Ti2ZnCdO6 in R3, #146 ((0001) biaxial strain, ε = -0.5%) was studied in DFT-PBEsol, where its perpendicular strain ε$_{⊥}$ along the (0001) normal equals 0.484 %. Within DFT-PBEsol, In$_{4}$Ga$_{3}$As$_{7}$ in R3m, #160 (-2% biaxial strain in the (0001) plane) is found to have a perpendicular strain ε$_{⊥}$ along the (0001) normal of 1.125 %. Within PBE+D3(BJ), Hf$_{2}$SSe$_{3}$ in P-3m1, #164 (+2% biaxial strain in the (0001) plane) is found to have a perpendicular strain ε$_{⊥}$ along the (0001) normal of -0.834 %. NaLiTe2 in P63/mmc (+0.75% biaxial strain in the (0001) plane) was studied in DFT-PBEsol, where its perpendicular strain ε$_{⊥}$ along the (0001) normal equals -0.188 %. Within DFT-PBEsol, Li$_{2}$TaNbO$_{6}$ in R3, #146 (+0.8% biaxial strain in the (0001) plane) is found to have a perpendicular strain ε$_{⊥}$ along the (0001) normal of -0.469 %. Within DFT-PBE, In$_{2}$Al$_{3}$N$_{5}$ in R-3m, #166 (+1.2% biaxial strain in the (0001) plane) is found to have a perpendicular strain ε$_{⊥}$ along the (0001) normal of -0.389 %. Within DFT (r2SCAN), Mg$_{3}$Pb$_{5}$S$_{7}$Se in R3m, #160 (-0.8% biaxial strain in the (0001) plane) is found to have a perpendicular strain ε$_{⊥}$ along the (0001) normal of 0.665 %. WC-type NbN in P-6m2 (+0.75% biaxial strain in the (0001) plane) was studied in DFT-PBEsol, where its perpendicular strain ε$_{⊥}$ along the (0001) normal equals -0.266 %.